{"compound": "a-InGaZnO4 (cooling rate 270 K/ps)", "system": "Zn atom (bonded to 4 O at 1.93 to 2.00 Å), defect-free, melt-quenched sample 8", "method": "LAK on r2SCAN geometries", "remark": "such values missed their lab check; a learned potential made the glass", "quadrupole coupling C_Q of ⁶⁷Zn [MHz]": 34.4}